Calculated properties

formula & space group & system & functional & volume [Å^3/atom] \\
\hline
U2Zr & P6/mmm & - & PET-MAD-S 1.6 (machine-learned potential) & 20.8 \\
Hg$_2$Zn$_3$Se$_2$STe$_2$ & P1 & Cm-ordered, unlike-pair fraction 54% & SevenNet-l3i5 (machine-learned potential) & 27.8 \\